Compound	Space group	System	Method	Remark	Result
RuO₄* → RuO₃* + O* reaction on N(CH₃)₂-precovered (4.1 N(CH₃)₂/nm²) RuSi(110) of CsCl type with Ru/Si termination	-	cell cross-section 0.97 nm^2	harmonic transition-state theory on RPBE//rev-vdW-DF2	the surface itself rearranges; the layer rearranges into a higher form than its reference, and a lower one may exist; an adsorbed state may be short-lived; only an estimate, as no saddle converged; may be too fast, as any rise to the separated fragments isn't counted	log10 of the rate constant of the forward reaction in s⁻¹ at 200 °C 0.9; log10 of the rate constant of the forward reaction in s⁻¹ at 300 °C 3.1; log10 of the rate constant of the forward reaction in s⁻¹ at 400 °C 4.6
Si-N cleavage by F⁻(aq) + NH₄⁺(aq) in Si(NHSiH₃)₂(NH₂)-NHSiH₃ (SiN cluster model)	-	associative mechanism, 3 additional explicit waters, preformed etchant complex at 1 mol/L	ωB97M-V/C-PCM//B3LYP-D4	this method missed its lab check; probably overstates the barrier, as another protonated group would leave first; ωB97M-V's Si-N barriers are far below those from measured etch rates	Gibbs free energy of activation ΔG‡ at 25 °C for the greatest climb from the reactants or any previously reached minimum 56.8 kJ mol⁻¹; log₁₀(k_TST/s⁻¹) per bond (25 °C, [preassociated etchant] = 1 M) 2.8
reaction vtms* → Si(CH3)2(CHCH2)* + CH3* on Al/Cu-terminated η2-CuAl(001) (axes b < c < a)	-	vtms: vinyltrimethylsilane, SiC5H12	rev-vdW-DF2	not checked against measurements	reaction energy for separately adsorbed reactants and products -0.17 eV
the aqueous conversion of [La(SO4)2(H2O)7]⁻ (capped square antiprismatic, singlet, ligand bound by 2 sulfuryl O) to [La(SO4)2(H2O)5]⁻ (capped trigonal prismatic, singlet, ligand bound by 2 sulfuryl O)	-	balanced by liquid water; ligand, in any protonation state: sulfate	r2SCAN-D4/SMD//B3LYP-D4 with no outer waters	not checked against measurements	standard free energy change ΔG° at 25 °C 0.2 kJ mol⁻¹
monoclinic HfO₂	-	lithium replacing hafnium, charge -1, C1 symmetry, local vibrational mode: the only one, mainly a stretch of O-O	RPBE at r2SCAN's lattice	its lab check passed, but had no case like this; may lie within the host's longitudinal optical band	ν_harm 837 1/cm
c-Si	-	cobalt interstitial adjacent to a substitutional zinc dopant, charge 0, spin 1/2, about Cs symmetry, nucleus: Zn with 4 Si at 2.29 to 2.60 Å and 1 Co at 2.40 Å, part of the defect, 2.4 Å from the atom with the most spin	DD-PBE0 on HSE06 geometries	the ground state is unsure; may be spin-contaminated; the sign means little, as η is near 1	eQV_zz/h (⁶⁷Zn) 37.9 MHz
HfF₄ (1̄11) surface	-	reaction Hf(acac)* + 3 F* → Hf vacancy + HfF3(acac)(g) at a top Hf atom (originally bonded to 6 F), 1.78 nm^2 surface supercell	RPBE//r2SCAN+rVV10	not checked against measurements	ΔE_des of the etch product 1.08 eV
the aqueous cleavage of the Ti-O bond of Ti(OH)F2-OTi(OH)3 (a cluster model of TiO2) by H2O2 (keeping its O-O bond)	-	3 further explicit waters, etchant at 1 mol/L, a path on which the metal first binds the new group	r2SCAN-D4/SMD//B3LYP-D4	this method missed its lab check; includes the metal's uptake of water; the metal may hold too few waters; forms with a further bridge, which can be much lower, were left out	Gibbs free energy of the reactant complex relative to the separated reactants at 25 °C -28.8 kJ mol⁻¹; first transition-state free energy referenced to the reactants at infinite separation (titanium–oxygen bond formation, 25 °C) -8.9 kJ mol⁻¹; ΔG(INT1) at 25 °C relative to separated reactants (scissile bond intact, incoming non-water ligand coordinated to the metal) -24.0 kJ mol⁻¹; free energy of the hydrogen-transfer transition state TS2 with respect to the isolated reactants at 25 °C -33.6 kJ mol⁻¹; Gibbs free energy of the second intermediate (bond intact, new non-water ligand on the metal) relative to the separated reactants at 25 °C -57.5 kJ mol⁻¹; ΔG(TS3, 2 H transfers) vs. separated reactants at 25 °C -50.9 kJ mol⁻¹
third transition state in the aqueous cleavage of the Si-H bond of SiH2(NH2)-H (a cluster model of hydrogen-rich nitride or polysilazane) by F⁻	-	3 further explicit waters, etchant at 1 mol/L, associative path; at this point: Si-O forms	B3LYP-D4/C-PCM	-	distance between the central Si and the leaving H 1.509 Å; modulus of the imaginary frequency ωi 161 1/cm; length of the forming Si–O bond 2.508 Å; bond angle between the attacking and departing groups 175 deg
the gas-phase protolysis ScCp2Cl + HBr → ScCp2Br + HCl	-	-	collision-limit rate theory on ωB97M-V//ωB97X-D3(BJ)	this method missed its lab check on rates; no saddle was found, and the real rate may be far lower	log10 k∞ at 100 °C (upper limit, k∞ in cm³ molecule⁻¹ s⁻¹) -9.7; log10 k∞ at 200 °C (upper limit, k∞ in cm³ molecule⁻¹ s⁻¹) -9.7; log10 k∞ at 300 °C (upper limit, k∞ in cm³ molecule⁻¹ s⁻¹) -9.7; log10 k∞ at 400 °C (upper limit, k∞ in cm³ molecule⁻¹ s⁻¹) -9.7
amorphous indium gallium zinc oxide with an atomic ratio of In:Ga:Zn = 1:3:2	-	O atom (bonded to 1 In, 2 Ga and 1 Zn; to 1 In, 1 Ga and 1 Zn without the defect; 3.60 Å from the defect) at an O vacancy holding one H (charge +1; as H on metal; the missing O was bonded to 2 Ga and 2 Zn; nearest metals Zn at 1.7 Å, Ga at 1.9 Å, Ga at 2.3 Å, Zn at 2.4 Å and Ga at 3.4 Å)	LAK on r2SCAN geometries	such values missed their lab check; a learned potential made the glass	¹⁷O quadrupolar coupling constant C_Q -2.75 MHz
otherwise hydrogen-covered GaN(0001) surface	-	reaction SiH3* + H* → SiH4(g) (recombinative desorption) at two neighbouring top atoms (Ga-SiH3 and Ga-H), three-quarters of the surface atoms H-terminated, A = 1.05 nm² per cell	r2SCAN+rVV10	not checked against measurements; the surface rearranged as it relaxed	reaction energy with products at infinite separation 2.57 eV; energy change of reaction up to the adsorbed products 2.12 eV; desorption energy of the gaseous product 0.46 eV
CH₃OH* on (CH₃)₃CN-precovered Mo(321), 3.0 (CH₃)₃CN nm⁻²	-	cell cross-section 1.67 nm^2	r2SCAN+rVV10//rev-vdW-DF2	the same calculation in rev-vdW-DF2 missed its lab check on clean surfaces; the layer has a lower arrangement that the search missed; the search may have missed a lower arrangement of the layer; the clean surface's cell may differ in width	adsorption energy relative to that on the clean surface (positive = destabilized) 0.15 eV
transition state for the gas-phase protolysis reaction Rh(CH₂CHCH₂)₃ + CH₃CH₂OH → Rh(CH₂CHCH₂)₂(CH₃CH₂O) + CH₃CHCH₂	-	reaction path with spin multiplicity 1	ωB97X-D3(BJ)	-	interatomic distance R(Rh-C) of the cleaving bond 2.30 Å; Mayer bond index of the breaking Rh···C bond 0.71; interatomic distance R(H-O) of the cleaving bond 1.27 Å; Mayer bond index of the breaking H···O bond 0.36; length of the forming Rh–O bond 2.12 Å; MBO(Rh···O) for the bond being formed 0.40
WS₂	-	primary S recoil, 2H polytype, bonded to 3 W, 150-atom supercell at 0 K, r2SCAN+rVV10 lattice, recoil along [-1 0.24 0.76 0.03], 38° off a bond direction, passing 0.9 Å from the S atom 3.0 Å ahead, single trajectory at 20.6 eV recoil	r2SCAN	not checked against measurements	excess energy of the relaxed damaged cell over the undamaged cell 7.16 eV
bare W(110) surface	-	surface W atom (bonded to 10 W, and to 3 C and N of the adsorbate; level with the adsorbate-free surface's top heavy atom) beside intact adsorbed benzotriazole, coverage = 0.88/nm2	r2SCAN ΔSCF on r2SCAN+rVV10 geometries	its lab check passed, but had no case like this	W 4f7/2 core-level binding energy (CLBE, Fermi-level reference, aligned to one measured peak) 31.33 eV; ΔEB(W 4f7/2) relative to the substrate line -0.06 eV; W 4f7/2 core-level shift excluding final-state screening, relative to the same line of the substrate 0.04 eV; final-state relaxation term in BE(W 4f7/2) − BE(substrate W 4f7/2) -0.10 eV
α-cristobalite SiO2(101) with 4.9 single silanols per nm²	-	band of the O-H stretch of hydrogen-bonded OH bonded to Si (one mode per cell) at the reacting site after the step O-Hf(C5H5)(NMe2)(OH)* + H2O → O-Hf(C5H5)(OH)2* + HNMe2 (earlier: HfCp(NMe2)3 binds at O-H and loses NMe2 as HNMe2, then H2O replaces the grafted group's NMe2 with OH, releasing HNMe2), 1.6 nm² cell	PBEsol	the product may have lower forms	⟨d⟩ of the stretching bonds 1.005 Å
reaction Co(iPr-dad)2(g) + 2 SiH3N(CH3)2(g) → CoSi2(s) + 2 CH3NCH2(g) + 2 CH3CCH(g) + 3 C2H4(g) + 4 HCN(g) + 8 H2(g)	-	iPr-dad: 1,4-diisopropyl-1,4-diazabutadiene	ωB97M(2) with measured sublimation enthalpies and rev-vdW-DF2's formation energy of the solid	the same calculation in ωB97M-V missed its lab check	reaction enthalpy at 298 K 12.49 eV
a free-standing (110) film of 6 cation layers cut from rutile (P42/mnm) SnO2	-	2×1 cell, bare, doped with 2 Ga for Sn and 1 O vacancy per 43 Å² cell, dopants in the second cation layer	r2SCAN+rVV10	not checked against measurements	mean CN_eff(Ga) 4.9; mean gallium bond length ⟨d⟩ 1.946 Å; average Bader effective charge of Ga 1.96 e; shortest interatomic distance d(Ga–Ga) 3.31 Å; nearest oxygen vacancy–gallium distance 2.31 Å; average change in host bond vectors far from the dopant sites 0.01 Å
H₂O₂ + GeF₂(OH)(OSiH₃) reaction yielding GeF₂(OH)(OOH) + SiH₃(OH) in water	-	1 molar in pure water, molecules treated as undissociated, explicit solvent omitted	LC-ωPBE-D3(BJ)/SMD//B3LYP-D4	checked against only a few measurements	G(products) − G(reactants) at 25 °C 30.2 kJ mol⁻¹
monoclinic HfO₂(010) sandwiched between Pt(111) electrodes	-	O atom (bonded to 4 Hf at 2.09 to 2.69 Å; 2.5 Å from the defect's centre; 4.3 Å into the monoclinic HfO2(010) from the electrode's outer plane) at interstitial F (1.9 Å into the monoclinic HfO2(010) from the electrode's outer plane) in a stack	r2SCAN ΔSCF	atoms' shifts narrowly missed their lab check; one small model of the interface; the oxide's binding energies are probably too high	O 1s XPS peak position in binding energy (EF = 0, calibrated to one measured peak) 530.16 eV
monoclinic ZrO₂	P2₁/c, no. 14	strontium replacing zirconium adjacent to silicon replacing zirconium, charge -1, spin 1/2, about C1 symmetry, nucleus: Zr with 7 O at 2.08 to 2.27 Å, 2.27 Å from the atom with the most spin	HSE06	this charge is never the stable one	⁹¹Zr nuclear quadrupole coupling constant (NQCC) -35.2 MHz; asymmetry parameter η 0.07; spin density integrated over the atom's Voronoi cell -0.015 electrons; integrated s spin density inside the atomic PAW sphere -0.003 electrons; net p-electron spin within the atom's projector augmented-wave sphere -0.001 electrons; integrated d spin density inside the atomic PAW sphere -0.010 electrons
reaction Al(CH₃)₃* → Al(CH₃)₂* + CH₃* on Al-terminated Al₃Ti(110) precovered with 3.6 CH₃CH(CH₃)O per nm²	-	cell cross-section 1.4 nm^2	harmonic transition-state theory on RPBE//rev-vdW-DF2	the layer rearranges into a higher form than its reference, and a lower one may exist; an adsorbed state may be short-lived; the saddle has no imaginary mode on a rigid slab	log10 of the backward rate constant in site⁻¹ s⁻¹ at 300 °C and unit coverages 2.0
a-Ga-Zn-O (cation ratio Ga:Zn = 1:5)	-	Ga atom (bonded to 4 O; 3.14 Å from the defect) at an O vacancy (charge +2; the missing O was bonded to 1 Ga and 2 Zn; nearest metals Zn at 2.0 Å, Zn at 2.7 Å, Ga at 2.7 Å, Zn at 2.8 Å and Zn at 3.0 Å)	HSE06 on r2SCAN geometries	such values missed their lab check; a learned potential made the glass; includes a lasting rearrangement of the glass	⁷¹Ga quadrupole coupling C_Q (eQV_zz/h) 15.4 MHz
a-In-Zn-O (cation ratio In:Zn = 2:1)	-	O atom (bonded to 3 In; 3.70 Å from the defect) at an O vacancy holding two H (charge 0; as two H on metals; the missing O was bonded to 4 In; nearest metals In at 1.9 Å, In at 2.1 Å, In at 2.4 Å, In at 2.6 Å and In at 3.4 Å)	LAK on r2SCAN geometries	such values missed their lab check; a learned potential made the glass	¹⁷O quadrupolar coupling constant C_Q 3.30 MHz
sulfur substituting for cobalt at the coincidence interface of B20-structure CoSi(001) with body-centered cubic tantalum (110)	-	substitutional Co site, distance to interface 0.2 Å, area per solute atom 1.15 nm², surface unit cell ratio 6:15, rotation angle 1°, Ta strain 2.7% and -3.2%	r2SCAN	not checked against measurements; an idealized interface, with no sites tried inside the Ta; r2SCAN probably overstates its magnetism; a lower, rearranged form isn't counted; the host has moments that may be an artifact; the interface was relaxed in a higher electronic state; the solute relaxes over 1 Å off that site	segregation energy relative to a substitutional site in bulk CoSi (negative = favorable segregation) -3.51 eV
sinoite (Si₂N₂O)	-	scandium replacing silicon, overall spin moment 1 μB when the defect charge is 0, 0 μB when it is -1	r2SCAN	such values missed their lab check	energy of the effective phonon mode at charge 0, 1D configuration coordinate for the 0/-1 transition 26 meV; relaxation energy in charge state -1, from the equilibrium geometry of charge state 0 0.59 eV; SHR in charge state -1, from the geometry of charge state 0 9.8; energy of the effective phonon mode at charge -1, 1D configuration coordinate for the 0/-1 transition 45 meV; emission FWHM at 0 K for electron capture in charge state 0 0.56 eV
wz-AlN:Li,P with 4.17% Li and 4.17% P as percentages of all cation sites	-	σ = 0, Al₄₄Li₂P₂N₄₈ SQS (one configuration), homogeneous P reversal, wurtzite → h-BN-like → inverted wurtzite	r2SCAN+rVV10	not checked against measurements	ferroelectric switching barrier 224.7 meV per formula unit; reaction energy of polarization switching, E_final − E_initial, without dopant rearrangement 3.8 meV per formula unit; spontaneous polarization Ps (half the switched charge along c) 135.9 μC/cm2
vacuum-separated ZrO₂ (001) slab containing 6 cation layers and constructed from the monoclinic structure (space group P21/c)	-	p(2×1), clean surfaces, 2 substitutional Sc at Zr sites with 1 O vacancy per 54 Å² cell, dopants in the surface cation layer	r2SCAN on r2SCAN+rVV10 geometries	not checked against measurements	solution energy of scandium for host + bixbyite Sc₂O₃ → Sc-doped host + monoclinic ZrO₂ -0.014 eV per Sc; dopant-induced shift in the vacuum-level step ΔE_vac (dopant side minus far side) -0.73 eV
ZrC	Fm-3m	dissolved Au, rich limits set by the pure elements or spontaneous vacancies, ignoring other compounds	optB86b-vdW on r2SCAN geometries	not checked against measurements	Q_int (equilibrium, Zr-rich, from the most stable site) 7.30 eV; Q_int (equilibrium, C-rich, from the most stable site) 6.12 eV
amorphous Hf₂Si₂O₅N₂ network	-	reaction Si-N + HCl → Si-Cl + H-N of one molecule with one Si-N bond, one site chosen for a low TS energy: bond length 1.75 Å, Si under attack bound to 2 O and 2 N, departing N bound to 3 Si at 110° and 120° from the bond	r2SCAN+rVV10	barely checked against measurements; a learned potential made the glass; other bonds change too; probably about 0.2 eV too low, to judge by coupled cluster on molecules; the search is unsure in glasses with a metal; includes the molecule's move from another atom, where it may react more easily; the attacked bond doesn't fully break; a higher saddle may lie on the way	ΔE‡ relative to the molecule's lowest minimum beside the bond 0.50 eV
the aqueous cleavage of the Sc-N bond of ScF2(H2O)-NHSc(OH)2(H2O) (a cluster model of ScN) by H3PO4	-	3 further explicit waters, etchant at 1 mol/L, a path on which the metal first binds the new group	ωB97M-V/SMD//B3LYP-D4	this method missed its lab check; includes the metal's uptake of water; the metal may hold too few waters; forms with a further bridge, which can be much lower, were left out	electronic energy of the pre-reaction complex with respect to the separated reactants -201.4 kJ mol⁻¹; electronic energy ΔE of the first TS (formation of the scandium-oxygen bond) with the isolated reactants as zero -198.0 kJ mol⁻¹; ΔE_elec (separated reactants → INT, bond intact, new metal-bound group other than H2O) -245.7 kJ mol⁻¹; E_elec(TS2, Sc–N breaking and H transfer) − E_elec(separated reactants) -184.3 kJ mol⁻¹; ΔEel(separated reactants → product complex) -293.9 kJ mol⁻¹